Calculations on the In0.25Al0.625Ga0.125N–GaN heterointerface, (0001) orientation, at the in-plane lattice constant of GaN with HSE06 + SOC yield a calculated bandgap of the first layer of 3.343 eV and a calculated bandgap of the second layer of 3.223 eV.